Computed values

formula & case & functional & remark & electronic adsorption energy ΔE$_{ads}$, exothermic negative [eV] \\
\hline
Pt(PF3)4 adsorbed on α-cristobalite SiO2(101) with 4.9 single silanols per nm² & coverage 0.61 per nm², intact & rev-vdW-DF2//r²SCAN+rVV10 & the same calculation in r2SCAN+rVV10 missed its lab check & -0.53 \\
Mo(NtBu)2(NMe2)2 adsorbed on hydroxylated monoclinic HfO2(-111), with 2.3 terminal OH and 2.3 bridging OH per nm² & coverage 0.57 per nm², intact & ωB97M-V//r²SCAN+rVV10 & not checked against measurements & -2.42 \\